Calculated properties

Crystal; Symmetry; System; Method; Remark; Result; measured
EuPtGa3; Fmm2; -; PBEsol+U; -; "D(E) averaged from about 0.4 eV below to about 0.4 eV above EF 0.453 states/eV per atom; spin polarization near the Fermi level 6.55 %; largest local magnetic moment (spin contribution) 6.704 Bohr magnetons"; -
TiNbO4; I-4m2; (100) surface, 5.9 Å film; WC; -; magnetic moment per atom 0.06 Bohr magnetons per atom; -
tetragonal Fe₂NiRu; #123; (110) slab, 8.4 Å film; r2SCAN; doubtful: it includes the strain energy of another functional's geometry; surface energy γ 2.16 J/m2; -
tetragonal CNSc₂; #123; (110) slab, 4.6 Å film; PBE; -; surface energy γ 1.21 J/m2; -
tetragonal AsNiRh; #129; neutral As vacancy (V_As), 24-atom cell; LDA; doubtful; D(E) averaged from about 0.4 eV below to about 0.4 eV above EF 0.660 states/eV per atom; -
rhombohedral ordered Cd₀.₅Zn₀.₅Te; #160; -; PET-MAD-S 1.6 (machine-learned potential); -; cell volume per atom 31.7 A^3/atom; -
MoGeSi; Cmcm; (001) surface, 9.3 Å film; optB88-vdW; -; D(E) averaged from about 0.2 eV below to about 0.2 eV above EF 0.579 states/eV per atom; -
Mg4SnSiO8; F-43m; neutral Si-on-Mg antisite, 28-atom cell; r2SCAN; -; "mean outward relaxation of the nearest neighbours around the defect -0.038 angstrom; maximum host-atom displacement 0.252 angstrom"; -
hexagonal GaSe; #187; sheet, 1 layer; PBE+D3(BJ); -; me* 0.16 m_e; -
monoclinic GeSiTi; #15; (001) slab, 4.3 Å film; PBE; -; work function Φ 3.85 eV; -
Fe4Co; C2/c; (001) surface, 6.6 Å film; revPBE; doubtful; D(E) averaged from about 0.2 eV below to about 0.2 eV above EF 2.030 states/eV per atom; -
1T-PtSe2; P-3m1; -; rev-vdW-DF2; -; D(E) averaged from about 0.2 eV below to about 0.2 eV above EF 0.241 states/eV per atom; -
orthorhombic ordered Hf₀.₂₅Ti₀.₇₅O₂; #21; -; WC; -; "computed largest energy gap near the Fermi level 2.230 eV; computed energy gap between occupied and unoccupied states 2.230 eV"; -
monoclinic FeNiSi₂; #4; -; PBE; -; separation of the closest pair of atoms 2.295 angstrom; -
CuI; P3m1; sheet, 2 layers; HSE06; -; ionization potential 5.56 eV; CuI (F-43m): ionisation energy = 5.2 eV
Mg6S2Se3Te; P3m1; Cl substituting for S (site 1 of 2), 1 in 6; HSE06; doubtful; "total magnetization of the cell 0.500 Bohr magnetons; largest local magnetic moment (spin contribution) 0.010 Bohr magnetons"; -